According to r2SCAN, monoclinic RhRu5 in C2/m (under biaxial strain of +0.8% in the (001) plane) has a longest Rh–X distance (X = first-shell neighbor) of 2.737 Å and a lattice strain Δd/d0 of the (001) planes of -0.367 %.